DFT-PBEsol run on Cs4STe (space group R-3m) (remark: doubtful) finished: directionally averaged hole effective mass (harmonic mean) = 2.038 m0
PET-OMat-S (machine-learned potential) run on TaCo₂Al (space group P4/mmm, No. 123) finished: mean atomic volume = 12.9 Å³ per atom
rVV10 run on In₂Te₅ (space group C2/m, No. 12), +1.5% strain applied along the [010] axis finished: strain energy per atom = 1.022 meV atom⁻¹, uniaxial stress (+ tensile, − compressive) = 0.612 GPa
MS0 run on Rb₂CN₂ (space group C2/m, No. 12) finished: mean atomic volume = 21.0 Å³ per atom
DFT-r2SCAN run on Cu₆GaGe (space group P6̄m2, No. 187) finished: phonon-limited basal-plane resistivity at 300 K = 7.489 μΩ-cm, phonon-limited electrical resistivity ρc at 300 K = 5.818 μΩ-cm, EPC constant λ = 0.315, electron mean free path λ (300 K) = 13.18 nm
DFT-r2SCAN run on rock salt InN (space group Fm3̄m, No. 225), under biaxial strain of -1.6% in the (110) plane finished: strain energy per atom = 8.055 meV atom⁻¹, average in-plane stress (tensile positive) = -6.528 GPa
DFT-r2SCAN run on PtTe (space group Cmcm, No. 63) finished: cell length a = 5.390 Å, lattice constant b = 7.600 Å, lattice constant c = 4.355 Å, ρ = 12.01 g cm⁻³, mean NN distance = 2.641 Å
HSE12s run on ordered Cd₀.₂Hg₀.₈Se₀.₂Te₀.₈ (space group R3m, No. 160) finished: mean atomic volume = 34.0 Å³ per atom
BEEF-vdW run on Ba2CoO3 (space group Immm) finished: mean atomic volume = 17.4 Å³ per atom
revTPSS run on BaPbF₂Br₂ (space group P4mm, No. 99) (remark: doubtful) finished: directionally averaged hole effective mass (harmonic mean) = 1.887 m0
DFT-r2SCAN run on LiPtGa (space group P6₃/mmc, No. 194) finished: mean density of states in a window of roughly ±0.2 eV centred on EF = 0.297 states/eV per atom
DFT (LDA) run on HfRh2Cu (space group P4/mmm) finished: mean density of states in a window of roughly ±0.2 eV centred on EF = 0.843 states/eV per atom, ⟨vF⟩ = 2.962 10⁵ m/s, modulus of rigidity (Hill average) = 99.07 GPa, isotropic Young's modulus in the Voigt–Reuss–Hill (VRH) scheme = 260.2 GPa, C11 = 329.1 GPa, C12 = 161.2 GPa
DFT-HSE06 run on V₄InSiC₂ (space group P6̄m2, No. 187) finished: ΔHf = -0.56 eV per atom
DFT-HSE06 run on SrB2SiO6 (space group R-3), on the lattice of CaB2SiO6 finished: lowest optical phonon frequency at Γ (imaginary shown as negative) = 162.9 cm-1
PET-OMat-S (machine-learned potential) run on VWMo₂Si₈ (space group Pmmm, No. 47) finished: ΔHf = -0.44 eV per atom
PET-OMat-S (machine-learned potential) run on Ca₂MnO₃ (space group P3̄m1, No. 164) finished: lowest optical phonon frequency at Γ (imaginary shown as negative) = 115.3 cm-1